DFT results

Calculations on thermally activated (plasma-free) ALD of CoSi₂ on CoSi₂(111) with Si termination, exposures in the order CoCl₂, Si₂Cl₆, H₂ (doses: 10 Pa for 2 s then 100 Pa for 10 s then 100 Pa for 10 s, with 5 s purges) with a mean-field microkinetic model on optB88-vdW//rev-vdW-DF2 (worse than guessing on published processes) (remark: this model missed its lab check; growth from the precursor alone may be false; some by-products' volatility is assumed; saturation is unsure, as dense layers rebuild the surface; self-limited growth, off the film's composition; not yet steady) yield a net growth per cycle (GPC) of Co at 100 °C of 0.30 atoms/nm² and a net growth per cycle (GPC) of Si at 100 °C of 0.00 atoms/nm².
With a mean-field microkinetic model on r2SCAN+rVV10//rev-vdW-DF2 (worse than guessing on published processes), we obtain for thermal ALD of CoSi on Co/Si-terminated CoSi(100) using the pulse sequence Co(acac)2/SiHCl₃/H₂ (doses: 10 Pa for 2 s then 100 Pa for 10 s then 100 Pa for 10 s, with 5 s purges, acac: acetylacetonate) (remark: this model missed its lab check; growth from the precursor alone may be false; the model has no sink for the precursor's carbon, so any that stays limits growth; some by-products' volatility is assumed; the precursor may be bound too weakly, as this method favours another spin; the slab's lower magnetic state isn't used; no growth of CoSi, with solid SiO2 favoured; that may be false, as this functional puts deposition too far uphill; not yet steady) a net growth per cycle (GPC) of Co at 100 °C of 0.00 atoms/nm² and a net growth per cycle (GPC) of Si at 100 °C of 0.018 atoms/nm².
Calculations on Co growth on Co(0001) by thermal ALD, half-cycle A: CoCl₂, half-cycle B: O₂ (doses: 10 Pa for 2 s then 100 Pa for 10 s, with 5 s purges) with a mean-field microkinetic model on RPBE//rev-vdW-DF2 (worse than guessing on published processes) (remark: this model missed its lab check; growth may be false or begin too cold, as the functionals may put it too far downhill; no growth of Co, with solid Co3O4 favoured; that may be false, as this functional puts deposition too far uphill) yield a net growth per cycle (GPC) of Co at 100 °C of 0.00 atoms/nm², a net growth per cycle (GPC) of Co at 200 °C of 0.00 atoms/nm², a net growth per cycle (GPC) of Co at 300 °C of 0.00 atoms/nm² and a net growth per cycle (GPC) of Co at 400 °C of 0.00 atoms/nm².